DFT results

Calculations on Y3Sc3RhPbSi [P-6] (-2.4% biaxial strain parallel to (0001)) with vdW-DF3-opt2 yield a volume per atom of 22.9 Å³/atom.